Task: estimate the DFT (r2SCAN) result for dissolved Rh in Ta2C [P-3m1] (rich limits set by the pure elements or spontaneous vacancies, ignoring other compounds) (remark: not checked against measurements).
Answer: activation energy for interstitial diffusion at equilibrium under Ta-rich conditions, referenced to the most stable site 6.54 eV and activation energy for interstitial diffusion at equilibrium under C-rich conditions, referenced to the most stable site 7.64 eV

Task: estimate the DFT (r2SCAN) result for dissolved Ta in Nb2N [P-31m] (rich limits set by the pure elements or spontaneous vacancies, ignoring other compounds) (remark: not checked against measurements; a lower, disordered structure isn't counted; this route is in doubt).
Answer: activation energy for interstitial diffusion at equilibrium under Nb-rich conditions, referenced to the most stable site 8.56 eV and activation energy for interstitial diffusion at equilibrium under N-rich conditions, referenced to the most stable site 10.14 eV

Task: estimate the optB86b-vdW on r²SCAN geometries result for Ga impurity in zirconium nitride [Fm-3m] (Δμ<sub>i</sub> ≤ 0 and vacancy E<sub>f</sub> ≥ 0 as the only bounds on the rich limits, no limits from other compounds) (remark: not checked against measurements).
Answer: activation energy for interstitial diffusion at equilibrium under Zr-rich conditions, referenced to the most stable site 7.85 eV and activation energy for interstitial diffusion at equilibrium under N-rich conditions, referenced to the most stable site 9.56 eV

Q: What does DFT (r2SCAN) give for Ni impurity in tungsten [Pm-3n] (remark: this method missed its lab check)?
A: The equilibrium activation enthalpy of interstitial diffusion, with its most stable site as the zero of energy is 4.80 eV.